DFT results

Within LAK on r2SCAN geometries, an O atom (bonded to 2 Ga and 1 Zn; 3.61 Å from the defect) at an O vacancy (charge 0; the missing O was bonded to 2 In and 1 Ga; nearest metals In at 1.7 Å, In at 2.1 Å, Ga at 2.4 Å, Ga at 3.1 Å and Ga at 3.4 Å) in amorphous InGaZnO4 (cooled at 270 K/ps) (remark: such values missed their lab check; a learned potential made the glass; the structure isn't a minimum in HSE06) is found to have a quadrupole coupling C_Q of ¹⁷O of 4.94 MHz.